Computed values

crystal & case & theory & remark & lower limit of the base-10 logarithm of the rate of uptake on oxidised Mo relative to that on Si$_3$N$_4$ at 250 °C & upper bound of the log10 uptake-rate ratio of oxidised Mo to Si$_3$N$_4$ at 250 °C \\
\hline
amorphous MoO3 with 4.1 OH per nm² (a model of molybdenum's native oxide) versus amorphous Si3N4 with 4.3 NH2 and 4.3 NH per nm² & initial uptake of tris(acetylacetonato)ruthenium with no inhibitor, at 10 Pa precursor & transition-state theory on r²SCAN+rVV10 (no better than guessing on published processes) & this method missed its lab check on sticking probabilities; first steps on ideal surfaces, not a film's selectivity; one patch of a glass that a learned potential made; the limits are for a further step that takes 1 s or no time; the slab has a lower form; this approach missed its lab check on selectivity; uptake on oxidised Mo is rough & 10.0 & 13.0 \\